{"formula": "amorphous In-Ga mixed oxide with a molar In-to-Ga ratio of 1:1", "case": "Ga atom (bonded to 5 O; 2.95 Å from the defect) at interstitial H (charge +1; as a hydroxyl; nearest metals In at 2.7 Å, In at 2.7 Å, In at 2.9 Å, Ga at 2.9 Å and In at 3.0 Å)", "xc": "r2SCAN", "remark": "such values missed their lab check; a learned potential made the glass", "quadrupole coupling C_Q of ⁷¹Ga [MHz]": 19.0, "field-gradient asymmetry η": 0.35}
{"formula": "Ni_W in WSi2(112) (tetragonal, Si-terminated, site depth 1.2 Å)", "xc": "rev-vdW-DF2", "height of Ni above the clean surface's top atoms [Å]": -1.48, "displacement of Ni from the lattice site [Å]": 0.28, "distance from Ni to the nearest Si [Å]": 2.36, "Bader charge of Ni [e]": -0.33, "largest displacement of a host atom [Å]": 0.18}
{"formula": "gaseous SnMe2(tBu)", "case": "name: (tert-butyl)dimethyltin", "xc": "ωB97M-V//ωB97X-D3(BJ)", "Sn 5p share of the extra electron's orbital in the relaxed anion [%]": 55, "Sn 5s share of the extra electron's orbital in the relaxed anion [%]": 20, "C 2p share of the extra electron's orbital in the relaxed anion [%]": 15, "H 1s share of the extra electron's orbital in the relaxed anion [%]": 6, "root-mean-square radius of the extra electron's orbital in the relaxed anion [Å]": 2.1}
{"formula": "(101) surface of α-cristobalite SiO2 with a single-silanol density of 4.9 nm⁻²", "case": "etch step (*O)3Si(SH) + HF(g) → (*O)3SiF + H2S(g) (HF replacing SH), A_cell = 1.63 nm²", "xc": "HSE06-D3(BJ)//r2SCAN+rVV10 with a ωB97M-V cluster correction", "remark": "r2SCAN+rVV10 missed its lab check on barriers", "activation barrier (from the adsorbed state) [eV]": 1.56, "transition-state energy (relative to the separated reactants) [eV]": 1.11, "reverse barrier (from the adsorbed products) [eV]": 2.09}
{"formula": "gaseous BEtCl2", "case": "name: dichloro(ethyl)borane", "xc": "B2GP-PLYP-D3(BJ)//ωB97X-D3(BJ)", "remark": "not checked against measurements; the ion is at best metastable", "adiabatic electron affinity [eV]": 0.02, "anion vertical detachment energy [eV]": 1.13}
{"formula": "AbA–CbC bilayer heterostructure with WSe2 beneath H-MoSTe (atomic planes Te, Mo, S from the top down)", "case": "stacking order: bottom → top, anions: uppercase, in-plane lattices: strained to match", "xc": "rev-vdW-DF2", "remark": "not checked against measurements", "electrostatic potential step (vacuum above minus below) [mV]": 1290.3, "interlayer shear mode of rigid layers [cm-1]": 14.8, "interlayer breathing mode of rigid layers [cm-1]": 26.3}
{"formula": "low-density non-crystalline InGaZnO4 (mass density 5.53 g/cm³)", "case": "O atom (bonded to 1 Ga and 3 Zn; 3.78 Å from the defect) at an O vacancy holding two H (charge +2; as one H on metal and a hydroxyl; the missing O was bonded to 1 In and 2 Ga; nearest metals Ga at 1.7 Å, In at 2.2 Å, Ga at 2.5 Å, Zn at 3.0 Å and Ga at 3.5 Å)", "xc": "LAK on r2SCAN geometries", "remark": "such values missed their lab check; a learned potential made the glass", "quadrupole coupling C_Q of ¹⁷O [MHz]": -1.87}
{"formula": "reaction Ti(CH3CH(CH3)O)2(NH2)* → Ti(CH3CH(CH3)O)2* + NH2* on N/Ti-terminated TiN(100)", "xc": "harmonic transition-state theory on rev-vdW-DF2", "remark": "this method missed its lab check on barriers", "log10 of the forward rate constant in s⁻¹ (200 °C)": -0.8, "log10 of the forward rate constant in s⁻¹ (300 °C)": 1.6, "log10 of the forward rate constant in s⁻¹ (400 °C)": 3.3, "log10 of the backward rate constant in s⁻¹ (300 °C, per site at unit coverages)": 10.0}
{"formula": "the reaction Rh(CH3C(O)CC(CH3)O)(acac)* → Rh(acac)* + CH3C(O)CC(CH3)O* on Al/Rh-terminated RhAl(110)", "case": "acac: acetylacetonate", "xc": "harmonic transition-state theory on RPBE//rev-vdW-DF2", "remark": "the barrier may be too low, as DFT didn't follow the whole path", "log10 of the forward rate constant in s⁻¹ (200 °C)": 6.6, "log10 of the forward rate constant in s⁻¹ (300 °C)": 7.9, "log10 of the forward rate constant in s⁻¹ (400 °C)": 8.7, "log10 of the backward rate constant in s⁻¹ (300 °C, per site at unit coverages)": 7.3}
{"formula": "a parallel bilayer of H-MoTe2 sliding from AbA BcB to AbA CaC stacking", "case": "at -4% biaxial strain, sites lettered from the bottom, anions in capitals", "xc": "optB86b-vdW", "remark": "not checked against measurements; sensitive to the choice of valence shells", "interlayer binding energy [meV/Å²]": 25.31, "sliding barrier [meV per unit cell]": 17.58, "sliding barrier per area [meV/Å²]": 1.779, "peak interlayer shear stress [MPa]": 461}
{"formula": "Li", "sg": "Fm-3m", "case": "r2SCAN structure", "xc": "LAK + Boltzmann transport with a constant mean free path", "remark": "the same calculation in r2SCAN missed its lab check", "apparent carrier density from the size of the mean Hall coefficient at 295 K [×10²² cm⁻³]": 5.40, "Hall mobility at 295 K per nm of mean free path [cm²/(V s)]": 1.20}
{"formula": "silicon", "case": "Ni at an interstitial site, charge 0, atom: Si with 1 Ni at 2.29 Å and 4 Si at 2.34 to 2.42 Å, 2.3 Å from the defect", "xc": "PBEsol ΔSCF on r2SCAN geometries", "remark": "such values missed their lab check; one k-point can split like atoms by about 0.3 eV; the frozen core may make Si's shifts 10 to 20% too large", "core-level Si 2p binding-energy shift (relative to the perfect crystal) [eV]": 0.03}